Computed values

[vdW-DF-C09] AlCr5V6 in Immm: density of states within about 0.4 eV of the Fermi level = 0.922 states/eV per atom
[DFT (LDA)] Pd2AgSn in P4/mmm, Au substituting for Pd, 1 in 16: density of states within about 0.4 eV of the Fermi level = 0.467 states/eV per atom